{"compound": "LuFe2O4", "space_group": "Pm", "method": "r2SCAN+U", "Bader volume averaged over Lu sites [Å³]": 11.6, "Bader volume averaged over Fe sites [Å³]": 8.5, "Bader volume averaged over O sites [Å³]": 12.4}
{"compound": "K2NbF6", "space_group": "P4_2/mnm", "method": "r2SCAN shifted to the HSE06 gap", "calculated onset energy in excess of the band gap E_g [eV]": 5.20, "lowest photon energy with direct absorption coefficient α_dir ≥ 10 μm⁻¹ [eV]": 8.17, "optical absorption coefficient for vertical transitions at a wavelength of 589 nm [per μm]": 0.00, "ideal solar cell efficiency for a 0.5 μm thick absorber with direct absorption only [%]": 0.7}
{"compound": "C12HNF10", "space_group": "C2", "method": "r2SCAN+rVV10 shifted to the HSE06 gap", "index of refraction at 589 nm for light polarized 32° from the c-axis": 1.53, "refractive index n along [010] at λ = 589 nm": 1.77, "RI at 589 nm (vibration direction 18° from a)": 1.99}
{"compound": "Ti2Rh2SbAs", "space_group": "Pm", "method": "r2SCAN shifted to the HSE06 gap", "RI at 589 nm (vibration direction 3° from a)": 4.88, "refractive index n along [010] at λ = 589 nm": 4.88, "principal refractive index at 589 nm (axis nearly normal to the ab plane)": 4.92}
{"compound": "CaYFe2O6", "space_group": "Pmn21", "method": "DFT-HSE06", "calculated lowest direct bandgap [eV]": 1.43}
{"compound": "Na4CoAuO5", "space_group": "Cmcm", "method": "r2SCAN+U", "electron density-of-states effective mass [m_e]": 16, "effective density of states in the conduction band at room temperature [cm⁻³]": 1.5e+21, "spacing of the two lowest conduction bands in the spin channel of the CBM [eV]": 0.00, "valence-band hole effective mass [m_e]": 7.9, "hole density-of-states effective mass [m_e]": 15, "VB effective density of states at room temperature [cm⁻³]": 1.5e+21}
{"compound": "Sr4Fe4O11", "space_group": "Pnnm", "method": "r2SCAN+U", "m_e* along c [m_e]": 0.63, "effective mass of electrons along the crystallographic a axis [m_e]": 0.89, "effective mass of electrons along the crystallographic b axis [m_e]": 5.2}
{"compound": "NaIn2UBr6", "space_group": "R3", "method": "r2SCAN+U", "energy above the convex hull [meV per atom]": 28, "density [g cm⁻³]": 4.41}
{"compound": "Y6ScIn", "space_group": "P4/mmm", "method": "DFT-r2SCAN", "bulk modulus [GPa]": 46}
{"compound": "LaPd2SiP", "space_group": "I4mm", "method": "DFT-r2SCAN", "remark": "metallic, and in good metals electrons carry most of the heat", "B/G ratio": 2.13, "P-wave velocity V_P [km s⁻¹]": 5.25, "speed of sound (transverse waves) [km s⁻¹]": 2.82, "Debye velocity [km s⁻¹]": 3.15, "Debye characteristic temperature [K]": 358, "amorphous limit of the lattice thermal conductivity [W/(m·K)]": 0.88}
{"compound": "KCaFeBr5", "space_group": "C2/c", "method": "r2SCAN+U+rVV10", "largest on-site spin moment (sphere-integrated) [μB]": 3.56}
{"compound": "C13H15NO4S", "space_group": "P2_1", "method": "r2SCAN+rVV10", "mean Bader charge on carbon atoms [e]": 0.35, "mean Bader charge on hydrogen atoms [e]": 0.09, "mean Bader charge on oxygen atoms [e]": -1.16, "mean Bader charge on nitrogen atoms [e]": -1.28, "mean Bader charge on sulfur atoms [e]": 0.04}